{"formula": "amorphous SiO₂ with 4.1×10¹⁴ OH/cm²", "case": "reaction [C6H4N3]* + Ru(tmm)(CO)3 → [C6H4N3]Ru(tmm)(CO)2* + CO (Ru(tmm)(CO)3 = tricarbonyl(trimethylenemethane)ruthenium) at a full inhibitor layer of benzotriazole (bound by benzotriazole + OH* → C6H4N3* + H2O; 2.1 per nm²), 1.45 nm² cell", "xc": "ωB97M-V//r2SCAN+rVV10", "remark": "not checked against measurements; from a constrained structure, not a true saddle; one patch of a glass that a learned potential made; the slab has a lower form; the true top may be higher", "apparent barrier (transition state vs. separated reactants) [eV]": 0.23, "activation barrier from the adsorbed state [eV]": 1.10}
{"formula": "amorphous Si3N4 with 4.3 NH2 and 4.3 NH per nm²", "case": "reaction N-H* + Ru(EtCp)2 → N-Ru(EtCp)* + EtCpH (Ru(EtCp)2 = bis(ethylcyclopentadienyl)ruthenium) at a full inhibitor layer of butanoic acid (bound by nPrCOOH + NH2* → C4H7O2* + NH3; 4.3 per nm²), 1.16 nm² cell", "xc": "r2SCAN+rVV10", "remark": "not checked against measurements; from a constrained structure, not a true saddle; its edge-sharing tetrahedra may be unusually reactive; one patch of a glass that a learned potential made; the slab has a lower form", "apparent barrier (transition state vs. separated reactants) [eV]": 5.43, "activation barrier from the adsorbed state [eV]": 6.27, "ETS(inhibited) − ETS(uninhibited), each at its best site [eV]": 3.82}
{"formula": "bare Ru(0001)", "case": "reaction Hf(NMe2)4 → Hf(NMe2)3* + NMe2* (Hf(NMe2)4 = tetrakis(dimethylamido)hafnium) at a full inhibitor layer of pivalic acid (bound by tBuCOOH → C5H9O2* + ½ H2; 3.8 per nm²), 1.57 nm² cell", "xc": "r2SCAN+rVV10", "remark": "not checked against measurements; from a constrained structure, not a true saddle", "apparent barrier (transition state vs. separated reactants) [eV]": 4.76, "activation barrier from the adsorbed state [eV]": 5.45, "ETS(inhibited) − ETS(uninhibited), each at its best site [eV]": 7.96}